Computed values

formula; functional; remark; adsorption energy at the step's foot, from the free atom (negative if bound) [eV]
a single Cu adatom at a close-packed step, with Co in every second site of its edge, of Cu(100); r2SCAN+rVV10; "this method missed its lab check on metal adatoms; the added element's arrangement is assumed"; -3.924
single Ru adatom at a triangular-microfacet step edge (B step) on the (111) face of Rh; GGA-PBEsol; "the same calculation in r2SCAN+rVV10 missed its lab check on metal adatoms; the adatom is metastable, as it's lower once it enters or rearranges the surface; functionals disagree on its spin"; -6.439